Simulation summary

1. K<sub>2</sub>AgAsO<sub>4</sub> (I-4, No. 82): r²SCAN shifted to the HSE06 gap zero-frequency electronic refractive index 1.71, high-frequency dielectric constant 2.91, n(589 nm) 1.73, birefringence in the long-wavelength limit 0.018, birefringence at 589 nm 0.020, Abbe value 36